Simulation summary

crystal  case  functional  remark  ¹⁷O C_Q [MHz]  EFG tensor asymmetry
a-InGaZnO$_{4}$ (cooling rate 270 K/ps)  O atom (bonded to 1 In and 3 Zn at 1.89 to 2.23 Å), quenched structure 1, no defects  DFT (r2SCAN)  such values missed their lab check; a learned potential made the glass  2.11  0.49